Calculated properties

At the r2SCAN meta-GGA level, a complex of Zn-site Ag and an interstitial H atom in zinc-blende ZnS (charge 0, C3v symmetry, local vibrational mode: the 3rd highest of 4, mostly of atoms other than the defect's H, 2-fold degenerate, in a phonon gap) shows a squared amplitude of the normalised mass-weighted eigenvector on one S atom at a distance of 1.37 Å from the defect H of 0.64, a normalized kinetic energy distribution (KED) weight of the Zn atom contributing most to the mode out of 3 nearby of 0.06, a mode kinetic energy fraction on the 2nd-largest contributor of 3 nearby Zn atoms of 0.06, a fractional contribution of a nearby zinc atom to the kinetic energy of the mode (3rd highest of 3 such contributions) of 0.06 and a fractional contribution of the defect's hydrogen atom to the kinetic energy of the mode of 0.05.

At the rev-vdW-DF2 level, an ordered monolayer of the alcohol C8H18O (R-OH → RO* + H*, R = octyl, H* on a surface anion) on bare rutile SnO2(110) (4.66 molecules per nm², 2 per cell) (remark: this kind of calculation missed its lab check; sensitive to the slab's thickness; such tilts were far too large; protons moved, so the layer isn't quite the equation's product) shows a mean θ_tilt (tail axis to surface normal) of 36 degrees.

According to r2SCAN meta-GGA, polar orthorhombic (Pca21) Hf0.5Zr0.5O2 with Sc on 3.12% of the cation sites and F on 1.56% of the anion sites (stress-free, one quasi-random Zr16Hf15ScO63F cell, single domain, axis 1 the long one and 3 along the polarization as counted from fluorite) (remark: not checked against measurements) has a C44 of 90 GPa, a C55 of 88 GPa and a C66 of 127 GPa.

According to HSE06 hybrid DFT, a complex of N-site S and Al-site Si in wurtzite AlN (charge +1, spin 1/2, about Cs symmetry, nucleus: N with 1 Si at 1.78 Å and 3 Al at 1.93 Å, 1.78 Å from the atom with the most spin) has a p-orbital spin population in the atom's PAW sphere of 0.021 electrons.